Calculated properties

1. Pna2₁ BeSiN₂(100) covered by I4₁/a NbO₂(100): r²SCAN+rVV10 with HSE06 band edges valence band offset (film relative to the substrate) 1.57 eV, conduction band offset (film relative to the substrate) -3.42 eV
2. Fm3̄m NaI(100) with a P2₁2₁2₁ GeF₂(011) overlayer: r²SCAN+rVV10 work per unit area to separate the interface into two free surfaces 0.328 J/m^2, minimum atom–atom distance between film and substrate 2.27 Å, interface dipole barrier 0.0708 eV
3. P-6c2 BaTiSi3O9(0001) on P-3m1 La2O3(0001): r²SCAN+rVV10 work per unit area to separate the interface into two free surfaces 3.16 J/m^2, minimum atom–atom distance between film and substrate 1.60 Å, interface dipole barrier 0.485 eV
4. I4/mmm SnF₄(001) with a Fm3̄m Au(100) overlayer: r²SCAN+rVV10 (remark: this method failed a lab check: work of separation) work per unit area to separate the interface into two free surfaces 0.388 J/m^2